Simulation summary

Calculations on a rhodium dopant on a gallium site (Rh_{Ga}) in GaN (charge -1, spin 3/2, about C3v symmetry, nucleus: Ga with 4 N at 1.90 to 1.96 Å, 3.2 Å from the atom with the most spin, mean of 3 alike) with PBEsol on HSE06 geometries (remark: the isotropic part lacks core polarization) yield a ⁶⁹Ga isotropic hyperfine coupling of 0.89 MHz and a ⁶⁹Ga anisotropic hyperfine parameter b (A∥ = a + 2b) of -0.72 MHz.